Calculated properties

Crystal & System & Method & Remark & Result \\
\hline
amorphous Si3N4 with 4.3 NH2 and 4.3 NH per nm² & reaction N-H* + Hf(MeCp)2Me(OMe) → N-Hf(MeCp)2Me* + MeOH (Hf(MeCp)2Me(OMe) = methoxo(methyl)bis(methylcyclopentadienyl)hafnium) at a full inhibitor layer of butanal (bound by butanal → C4H8O*; 0.9 per nm²), 1.16 nm² cell & r2SCAN+rVV10 & one patch of a glass that a learned potential made; the slab has a lower form & d$_{TS}$(H–O), reacting atoms 1.15 Å; d$_{TS}$(Hf–N), reacting atoms 2.36 Å; d$_{TS}$(N–H), reacting atoms 1.33 Å; d$_{TS}$(Hf–O), reacting atoms 2.41 Å \\
amorphous SiO$_{2}$ with 4.1 OH/nm² & reaction O-H* + HfCp(OMe)3 → O-Hf(C5H5)(OMe)2* + MeOH (HfCp(OMe)3 = (cyclopentadienyl)trimethoxohafnium) at a full inhibitor layer of bis(dimethylamino)dimethylsilane (bound by SiMe2(NMe2)2 + H* → SiC4H12N* + C2H7N; 2.1 per nm²), 1.45 nm² cell & r2SCAN+rVV10 & one patch of a glass that a learned potential made; the slab has a lower form & smaller reactive H-O separation at the transition state 1.07 Å; reacting H-O distance at the transition state (longer of two) 1.37 Å; smaller reactive Hf-O separation at the transition state 2.14 Å; reacting Hf-O distance at the transition state (longer of two) 2.50 Å \\